First-principles data

## Pd5Ni [R32], (10-10) surface, 4.0 Å film
HSE06 hybrid DFT results
calculated bandgap energy: 0.00 eV

## K2VBr6 [Fm-3m]
BEEF-vdW results
N(E) within ~0.2 eV of E_F: 0.724 states/eV per atom
DOS spin polarization near E_F: 99.99 %
largest on-site spin moment: 1.131 Bohr magnetons

## tetragonal H4NBr, two-dimensional structure, 1L nanosheet
mBEEF results
CBM effective mass: 0.56 m₀

## RbK2Cl3 [Immm]
DFT (PBEsol) results
bulk modulus B_0: 18 GPa

## MgSc3Ni2 (110) surface [P4/mmm], 8.9 Å slab
DFT (PBEsol) results
WF: 3.47 eV

## Y6GaTe5 [C2/m]
r2SCAN meta-GGA results
volume per atom: 29.1 Å³ per atom

## RuRh4Al5 (101) surface [P4/mmm], 11.7 Å slab
vdW-DF-cx results
N(E) within ~0.2 eV of E_F: 0.432 states/eV per atom

## Hf3Zr2C2N3 [I4mm]
HISS results
N(E) within ~0.4 eV of E_F: 0.201 states/eV per atom